Calculated properties

At the r2SCAN+D3(BJ) level, C20H18 (C2) (+3.6% biaxial strain in the (001) plane) shows an orientationally averaged effective hole mass (harmonic average) of 3.145 m_e, an E_strain of 0.516 meV/atom and a mean in-plane stress σ∥ (positive = tensile) of 0.266 GPa.
According to rev-vdW-DF2, TcCl6 (No. 162) has a V/N of 22.8 Å^3/atom.
At the r²SCAN level, Cs2NaLi2Br5 (P1) (+3% uniaxial strain along [100], other dimensions held) shows an effective mass of electrons of 0.40 m_e.
At the PBEsol level, ordered Cd0.4Zn0.6Te (No. 119) shows a Debye characteristic temperature from elastic data of 193.8 K.
According to r²SCAN, Ti3NiGe2Si2 (No. 25) has a mean density of states in a window of roughly ±0.2 eV centred on EF of 0.483 states/eV per atom.
At the PET-OMat-S (machine-learned potential) level, RbVCl6 (No. 12) (remark: doubtful: it relaxed to a cell whose proportions differ from the given one's by over 8%; without LO-TO splitting) shows an ω_max(Γ) of 342 1/cm.
At the vdW-DF-C09 level, SnNi3S4 (No. 215) shows a V/N of 16.5 Å^3/atom.
At the r²SCAN level, Co3Ni (No. 194) (uniaxial ε_[1-100] = -2.4%, ε⊥ = 0) shows a net magnetic moment μ of 1.48 μ_B/atom.